Calculations on substitutional cadmium on the silver site (Cd_Ag) (site 2 of 3) in tetragonal Pt3Ag5 (P4/mmm) (1 of 20 replaced) with AM05 (remark: doubtful: it includes the strain energy of another functional's geometry) yield a ΔE_sub of -0.57 eV.
With HISS, we obtain for the (111) surface of NbW (Fd-3m) (18.5 Å film) an average DOS within approximately ±0.2 eV of the Fermi level of 0.673 states/eV per atom.